Computed values

Compound & System & Functional & Remark & Relative energy with respect to the wurtzite phase [meV per formula unit] \\
\hline
rock salt AlN with Li on 16.7% of the cation sites and P on 16.7% of the cation sites & stress-free, one quasi-random Al32Li8P8N48 cell & DFT (r2SCAN) & the same calculation in r2SCAN+rVV10 missed its lab check & 217.9 \\
zinc blende AlN with In on 8.33% of the cation sites and Y on 8.33% of the cation sites & stress-free, one quasi-random Al40In4Y4N48 cell & HSE06 on r²SCAN+rVV10 geometries & not checked against measurements & 57.2 \\
layered hexagonal (held flat) Al0.67Sc0.33N with Zn on 2.08% of the cation sites and O on 2.08% of the anion sites & stress-free, one quasi-random Al31Sc16ZnN47O cell & DFT (LDA) & not checked against measurements & 32.2 \\
iron-doped AlN, rocksalt phase, doping level 4.17% of cation sites & σ = 0, single SQS configuration, Al46Fe2N48 & DFT (r2SCAN) & the same calculation in r2SCAN+rVV10 missed its lab check & 347.5 \\
rock salt Zn0.67Mg0.33O with In on 8.33% of the cation sites and compensating vacancies on 4.17% of the cation sites & stress-free, one quasi-random Zn26Mg16In4O48 cell & HSE06 on r²SCAN+rVV10 geometries & the same calculation in r2SCAN+rVV10 missed its lab check & 46.4 \\
ZB Zn0.67Mg0.33O containing scandium dopants on 8.33% of cation sites and compensating cation vacancies at a site fraction of 4.17% & σ = 0, single SQS configuration, Zn26Mg16Sc4O48 & DFT (LDA) & not checked against measurements & 54.5 \\
zinc blende Al0.75Sc0.25N with Mg on 8.33% of the cation sites and Hf on 8.33% of the cation sites & stress-free, one quasi-random Al28Sc12Hf4Mg4N48 cell & r²SCAN+rVV10 & not checked against measurements & 120.6 \\
layered hexagonal (held flat) AlN with Mg on 25% of the cation sites and Hf on 25% of the cation sites, with the dopants confined to every second basal plane & stress-free, Al24Mg12Hf12N48 cell & HSE06 on r²SCAN+rVV10 geometries & not checked against measurements & 44.2 \\
rock salt Al0.75Sc0.25N with C on 2.08% of the anion sites and O on 2.08% of the anion sites & stress-free, one quasi-random Al36Sc12CN46O cell & DFT (r2SCAN) & the same calculation in r2SCAN+rVV10 missed its lab check & 211.0 \\
cubic zinc-blende AlN with 8.33% of the cations substituted by Mg and 8.33% by Ge & σ = 0, single SQS configuration, Al40Mg4Ge4N48 & HSE06 on r²SCAN+rVV10 geometries & not checked against measurements & 31.4 \\
ZB Zn0.67Mg0.33O containing yttrium dopants on 12.5% of cation sites and compensating cation vacancies at a site fraction of 6.25% & σ = 0, single SQS configuration, Zn23Mg16Y6O48 & r²SCAN+rVV10 & not checked against measurements & 32.3 \\
layered hexagonal phase of AlN containing strontium at 8.33% and silicon at 8.33% of the cation sites, constrained to stay flat & σ = 0, single SQS configuration, Al40Sr4Si4N48 & r²SCAN+rVV10 & not checked against measurements & 319.6 \\
Zn/W co-doped rocksalt GaN with 6.25% Zn and 2.08% W on the cation sites & σ = 0, single SQS configuration, Ga44Zn3WN48 & r²SCAN+rVV10 & this method missed its lab check & 817.8 \\
zinc blende AlN with Ca on 4.17% of the cation sites and Ge on 4.17% of the cation sites & stress-free, one quasi-random Al44Ca2Ge2N48 cell & DFT (LDA) & not checked against measurements & 58.7 \\
zinc-blende Al0.75Sc0.25N co-doped with 2.08% Hf on the cation sublattice and 2.08% C on the anion sublattice & σ = 0, single SQS configuration, Al35Sc12HfCN47 & DFT (PBEsol) & not checked against measurements & 99.7 \\